Simulation summary

ωB97X-D3(BJ) gives the transition state of the gas-phase reaction Hf(N(CH3)2)3Cp + cyclo[NHSiH2NHSiH2] → Hf(NHSiH2NHSiH2(cyclo[CHCHCHCHCH]))(N(CH3)2)3 (singlet path; second reactant: a molecular model of a silazane ring of two Si; surface modeled: silicon nitride) (remark: another of the model's groups binds in the highest saddle, which may lie too low) a C-Si Mayer bond order (extra bond between the reactants) of 0.18 and a Σq_Hirshfeld (atoms of reactant 1) of 0.02 e.